| Crystal | Space group | Case | Theory | Remark | Result |
|---|---|---|---|---|---|
| TiN | Fm3̄m | stretched equally in all directions within (110), thickness unconstrained | RPBE | past the first instability in r2SCAN | mean in-plane true stress (at 8% biaxial strain) 32.9 GPa |
| Ru | Fm3̄m | stretched equally in all directions within (100), thickness unconstrained | PBEsol | past the first instability in r2SCAN | mean in-plane true stress (at 13% biaxial strain) 33.2 GPa; mean in-plane true stress (at 14% biaxial strain) -10.1 GPa |